First-principles data

Compound  Space group  Theory  Remark  Enthalpy of formation [eV atom⁻¹]
HfZrSe4  P-4m2  PET-OMat-S (machine-learned potential)  -  -1.05
Co15Al4  P4/mmm  SevenNet-l3i5 (machine-learned potential)  -  -0.12
InAlBi2  #156  PBE+D3(BJ)  -  0.13
Li2Ga2SSe3  #156  PET-OMat-S (machine-learned potential)  doubtful: it includes the strain energy of another functional's geometry  -0.54
PbZn5STe5  #156  PBEsol  -  -0.36
cobalt monogermanide  #216  PBEsol  -  0.51
LiAlTi2O6  P4/mmm  SevenNet-0 (machine-learned potential)  -  -2.29
TlGaSeTe  #99  r2SCAN  -  -0.11
InGaTe2  #166  revPBE+D3  doubtful: it includes the strain energy of another functional's geometry  -0.30
CdSnO2  #99  PBE+D3(BJ)  -  -0.99
MgPb2Zn3S6  #123  PET-MAD-S 1.6 (machine-learned potential)  -  -0.70
Pb2SSe  P4/nmm  revTPSS  doubtful: it includes the strain energy of another functional's geometry  -0.56